CsSr2TaO5 [Immm, no. 71] was studied in r2SCAN+SOC, where its SOC-induced valence-band spin splitting equals 0.00 meV, its coefficient α of the SOC-induced valence-band spin splitting equals 0.00 eV Å, its conduction-band spin splitting equals 0.00 meV and its spin-splitting coefficient α_CB equals 0.00 eV Å.

KLaIn2Br6 [R3, no. 146] was studied in r2SCAN+SOC, where its SOC-induced valence-band spin splitting equals 21 meV, its coefficient α of the SOC-induced valence-band spin splitting equals 0.09 eV Å and its conduction-band spin splitting equals 22 meV.

SrCaF4 [P4/mmm, no. 123] was studied in r2SCAN+SOC, where its SOC-induced valence-band spin splitting equals 0.00 meV, its coefficient α of the SOC-induced valence-band spin splitting equals 0.00 eV Å, its conduction-band spin splitting equals 0.00 meV and its spin-splitting coefficient α_CB equals 0.00 eV Å.

C5H9N9O2S [P-1, no. 2] was studied in r2SCAN+SOC, where its SOC-induced valence-band spin splitting equals 0.00 meV, its coefficient α of the SOC-induced valence-band spin splitting equals 0.00 eV Å, its conduction-band spin splitting equals 0.00 meV and its spin-splitting coefficient α_CB equals 0.00 eV Å.

Ba3Te2S [P-3m1, no. 164] was studied in r2SCAN+SOC, where its SOC-induced valence-band spin splitting equals 0.00 meV, its coefficient α of the SOC-induced valence-band spin splitting equals 0.00 eV Å, its conduction-band spin splitting equals 0.00 meV and its spin-splitting coefficient α_CB equals 0.00 eV Å.

Within r2SCAN+SOC, NaGeS2 [P2/m, no. 10] is found to have a SOC-induced valence-band spin splitting of 0.00 meV, a coefficient α of the SOC-induced valence-band spin splitting of 0.00 eV Å, a conduction-band spin splitting of 0.00 meV and a spin-splitting coefficient α_CB of 0.00 eV Å.

Within r2SCAN+SOC, rubidium molybdate [C2/m, no. 12] is found to have a SOC-induced valence-band spin splitting of 0.00 meV, a coefficient α of the SOC-induced valence-band spin splitting of 0.00 eV Å, a conduction-band spin splitting of 0.00 meV and a spin-splitting coefficient α_CB of 0.00 eV Å.

NASICON-type KSn2(PO4)3 was studied in r2SCAN+SOC, where its SOC-induced valence-band spin splitting equals 0.00 meV, its coefficient α of the SOC-induced valence-band spin splitting equals 0.00 eV Å, its conduction-band spin splitting equals 0.00 meV and its spin-splitting coefficient α_CB equals 0.00 eV Å.